monoclinic HfO2(-111) hydroxylated to 2.3 bridged and 2.3 terminal OH groups/nm², surface Hf atom (bonded to 6 O, and to N of the adsorbate; 1.8 Å below the adsorbate-free surface's top heavy atom) beside intact adsorbed tBuNH2, coverage 0.76 per nm² | PBEsol ΔSCF on r²SCAN+rVV10 geometries (remark: its lab check passed, but had no case like this; less sure for a transition metal in a compound) | Hf 4f7/2 CLS relative to the substrate component: 0.12 eV
amorphous gallium zinc oxide with an atomic Ga:Zn ratio of 1:1, Zn atom (bonded to 4 O at 1.97 to 2.08 Å), defect-free, quenched sample 7 | LAK on r²SCAN geometries (remark: such values missed their lab check; a learned potential made the glass) | ⁶⁷Zn NMR quadrupolar coupling parameter C_Q: 26.2 MHz
low-cristobalite SiO2(101) (single-silanol coverage: 4.9 nm⁻²), band of the bend of OH bonded to Hf and Si (one mode per cell) at the reacting site before the step O-HfCl3* + iPrOH → O-HfCl2(OiPr)* + HCl (earlier: HfCl4 binds at O-H and loses Cl as HCl), 1.6 nm² cell | rev-vdW-DF2 (remark: not checked against measurements) | out-of-plane IR intensity per cell: 88 km/mol
adsorbed CH3Cl on Rh(100) | detailed balance with unit sticking on rev-vdW-DF2 (remark: this method missed its lab check on binding energies) | log10 k_des(200 °C) in s⁻¹: 8.7 | log10 k_des(300 °C) in s⁻¹: 9.7 | log10 k_des(400 °C) in s⁻¹: 10.4
initially clean amorphous InGaZnO4 in which O is replaced by 2 F, 3.4 per square nanometre, recoil ejection of ZnF from the surface, kick along the outward normal to the group ZnF as a whole with ligands that it shared with its neighbours, which has 2 Zn-O, 2 Zn-F and 1 F-Ga bonds to the surface and whose Zn lies 1.20 Å below the highest atom, 1.16 nm² cell at 0 K, one trajectory after a recoil of 7.585 eV, the departing fragment being the kicked atoms with any ligands that hung on them, less any that have broken away | r²SCAN molecular dynamics (remark: may be off, as the trajectory didn't conserve energy well; a learned potential made the glass) | restoring force on the departing fragment at 150.21 fs: -0.07 eV/Å | restoring force on the departing fragment at 192.12 fs: -0.29 eV/Å
β2(2×4) reconstruction of otherwise bare InAs(001), reaction C2H5* + H* → C2H6(g) (recombinative desorption) at a threefold atom at the trench's edge and the dimer atom that it bears (In-C2H5 and As-H), 2.96 nm² cell | RPBE//r²SCAN+rVV10 (remark: not checked against measurements) | reaction energy to the separated products: -0.87 eV | reaction energy with products still adsorbed: -0.67 eV | desorption energy of the gaseous product: -0.20 eV
Si2W (#139), bound Cl–vacancy pair, with the vacancy on the Si site,, Cl next to 5 W and 5 Si | DFT-r2SCAN (remark: rough, from a coarse k-mesh) | V_rel: 5.8 Å3
CH4 adsorbed on Si-terminated Mo3Si(110) precovered with 7.4 CH3 per nm², 1.35 nm² cell | optB88-vdW//rev-vdW-DF2 (remark: the same calculation in rev-vdW-DF2 missed its lab check on clean surfaces; the layer has a lower arrangement that the search missed) | energy of adsorption (negative = exothermic): -0.16 eV | change in adsorption energy relative to the clean surface (positive = weaker binding): 0.02 eV
lone CO2 molecule on free-standing 2D h-BN with an 16-atom vacancy of four rings in a pyrene arrangement, the pore rim of 10 atoms each carrying one H, the relaxed defect's two sides differ, and one is called the upper | HSE06-D3(BJ) on r²SCAN+rVV10 geometries (remark: r2SCAN+rVV10 missed its lab check on the few such cases measured) | adsorption energy in the physisorption well on the upper side, negative if bound: -0.215 eV
amorphous mixed oxide of indium, gallium and zinc in the atomic proportions 10:1:1, metal with a share of the trapped electrons at an O vacancy (charge 0) | DFT-r2SCAN (remark: such values missed their lab check, which had only other elements; a learned potential made the glass; some sites may ionize in a larger cell; some sites include a lasting rearrangement of the glass) | average absolute ¹¹⁵In quadrupole coupling constant C_Q over 42 sites occupied by In: 197 MHz | magnitude of the ¹¹⁵In NQCC C_Q, lowest of 42 In-occupied sites: 63 MHz | upper end of the range of ¹¹⁵In C_Q magnitudes at 42 indium sites: 347 MHz | standard deviation (1σ) of the magnitude of the ¹¹⁵In quadrupolar coupling constant C_Q over 42 In sites: 76 MHz | mean magnitude of the ¹¹⁵In quadrupolar coupling constant C_Q over the 7 sites coordinated by 3 O: 271 MHz | mean magnitude of the ¹¹⁵In quadrupolar coupling constant C_Q over the 24 sites coordinated by 4 O: 188 MHz
6-atom Mn cluster on CH3-terminated Si(111), with one CH3 per top-layer Si atom, lowest form found, unreacted with the surface | r²SCAN+rVV10 (remark: this method missed its lab check; may include a change of the surface itself; includes a change of depth between the clusters; rests on an intact structure that is metastable against reacting with the surface; its magnetic state differs between methods) | E_4 + E_2 − E_N (adsorbed clusters, N the total number of atoms): 1.36 eV
reaction Ir(MeCp)(cod)* → Ir(cyclo[CCH2CH2CHCHCH2CH2CH])(MeCp)* + H* on Ir(111) precovered with 3.7 NH per nm², 1.61 nm² cell, cod: 1,5-cyclooctadiene | harmonic transition-state theory on rev-vdW-DF2 (remark: this method missed its lab check on clean surfaces' barriers; the layer has a lower arrangement that the search missed; the search may have missed a lower arrangement of the layer; any barrier to entering the layer is left out; may be too fast, as any rise to the separated fragments isn't counted) | log10 γ (reaction probability per gas-phase collision with the surface, no blocking by the layer, 300 °C): -4.0
wurtzite AlN with Mg on 16.7% of the cation sites and Ti on 16.7% of the cation sites, (0001) film at +2% biaxial strain, one quasi-random Al32Mg8Ti8N48 cell, lowest unconstrained path found for polarization reversal in 48 formula units | r²SCAN+rVV10 (remark: not checked against measurements) | switching barrier E_b: 60.8 meV per formula unit
alpha-Al2O3 (R-3c), La on Al's site next to interstitial O, in its lowest form at each charge | DD-r²SCAN (remark: not checked against measurements) | V_rel (q = 0): 26.4 Å3 | slope of the defect formation energy versus biaxial strain in the (001) plane (tensile positive) for charge state 0: -933 meV/% | strain sensitivity of the defect formation energy under [100] uniaxial tensile stress, signed minimum over orientations (q = 0): -384 meV/% | dE_f/dε for uniaxial stress ∥ [100] (ε > 0 in tension, q = 0, max. over orientations): -274 meV/%
bare (010) surface of β-Ga2O3, etch step CH3F(g) → CH3 (on 1 O) + F (on 2 Ga), with the surface's Ga-O parted (CH3F breaking its C-F bond), 1.37 nm² cell | r²SCAN+rVV10 (remark: the surface is metastable, as it has a lower form) | Δμ_z per cell (surface with adsorbed products − initial surface, z pointing out of the surface): 0.26 e Å
GaN (10-10) (clean surface, in-plane strain +1.5%), reaction NH3(g) → NH2* + H* (dissociative adsorption; NH2 goes to the Ga atom and H to the N atom) at two bonded surface atoms (bare Ga and bare N), 1.35 nm² cell | r²SCAN+rVV10 | Bader charge on the reacting Ga atom in the transition state: 1.68 e | Bader charge on the reacting H atom in the transition state: 0.49 e